| formula | symmetry | case | functional | remark | conduction-band effective mass [m₀] |
|---|---|---|---|---|---|
| monoclinic InGaAlP3 | Cm, No. 8 | - | rev-vdW-DF2 | doubtful | 0.12 |
| trigonal Pb3SSeTe | P3m1, No. 156 | - | DFT-PBEsol | - | 0.12 |
| H4ScNF4 | I4/mcm | - | DFT (LDA) | - | 0.50 |
| trigonal La2YLuO6 | P3m1, No. 156 | -3% equibiaxial strain in (0001), other strain components zero | DFT-PBEsol | - | 1.37 |
| Zr3Si5C8 | P3m1 | +1% uniaxial strain along [0001] | DFT-r2SCAN | - | 0.86 |
| rhombohedral Rh2O3 (rhodium(III) oxide) | R-3c, No. 167 | biaxially strained by +1% in the (0001) plane | r²SCAN+D3(BJ) | - | 2.42 |
| tetragonal SnF4 (tin(IV) fluoride) | I4/mmm, No. 139 | biaxially strained by +1.6% in the (001) plane | SCAN | - | 0.57 |
| double perovskite Rb2AgSbCl6 | - | - | optB88-vdW | - | 0.36 |